ordered Mo₀.₅W₀.₅S₃ in C2/m, no. 12 was studied in GFN1-xTB (tight binding) (remark: doubtful: the cell and its end members may not have kept one structure), where its MoS₃–WS₃ mixing energy (Imma endmembers as reference) equals -10.94 meV per atom.